At the HSE06 with spin–orbit coupling level, electrons in AuBS2 (space group C2/c) shows a highest power factor normalised by the relaxation time at 300 K of 18 ×10¹⁰ W/(m K² s), a highest power factor normalised by the relaxation time at 600 K of 38 ×10¹⁰ W/(m K² s) and a highest power factor normalised by the relaxation time at 900 K of 55 ×10¹⁰ W/(m K² s).
At the r2SCAN meta-GGA level, stannite Cu2MgSnS4 (temperature: 300 K) shows an intragrain lattice thermal conductivity along a for a grain size of 100 nm of 2.8 W/m·K, a b-axis lattice thermal conductivity of a single 100 nm grain of 2.8 W/m·K and a κ_L ∥ c (within one 100 nm grain) of 2.3 W/m·K.
According to r2SCAN meta-GGA, In2SiO5 (space group Pnnm) has a hull distance of 71 meV/atom, an E_coh of 5.19 eV/atom and a theoretical density of 4.90 g/cm^3.
According to r2SCAN meta-GGA, MgTiNi2Sb2 (space group I-42d) (temperature: 300 K) has an upper cut-off frequency enclosing 50% of the integrated spectral thermal conductivity κ(ω) of 71 cm^-1 and an upper cut-off frequency enclosing 90% of the integrated spectral thermal conductivity κ(ω) of 116 cm^-1.